DFT results

bare amorphous InGaZnO4, surface In atom (bonded to 4 O, and to F of the adsorbate; 1.0 Å below the adsorbate-free surface's top heavy atom) beside intact adsorbed XeF2, coverage 0.86 per nm² by r2SCAN+rVV10 (remark: one small patch, and a learned potential made the glass; at best metastable, as a reacted form is lower) → shortest In-O bond distance 1.99 angstrom, distance from In to its farthest bonded O neighbor 2.33 angstrom, r(In_surf–F_ads) 2.38 angstrom